Calculated properties

PBE0-D3(BJ)//ωB97X-D3(BJ) gives the gas-phase abstraction Rh(C5H4Et)(CO)2 + NH$_{2}$ -> Rh(cyclo[C(CHCH$_{3}$)CHCHCHCH])(CO)$_{2}$ + NH$_{3}$ (remark: the same calculation in ωB97M-V missed its lab check on transition metals' reaction enthalpies) a H(products) − H(reactants) at 298 K of -84.6 kJ/mol.
ωB97M-V//ωB97X-D3(BJ) predicts that the gas-phase silylation Ni(CH2CHCH2)Cp + SiHCl3 → Ni(SiCl3)Cp + CH3CHCH2 (remark: not checked against measurements; a ground state's spin is unsure) has a H(products) − H(reactants) at 298 K of 35.7 kJ/mol, a reaction Gibbs free energy (T = 100 °C, p = 1 bar) of 18.9 kJ/mol, a reaction Gibbs free energy (T = 200 °C, p = 1 bar) of 15.4 kJ/mol, a reaction Gibbs free energy (T = 300 °C, p = 1 bar) of 12.1 kJ/mol and a reaction Gibbs free energy (T = 400 °C, p = 1 bar) of 9.0 kJ/mol.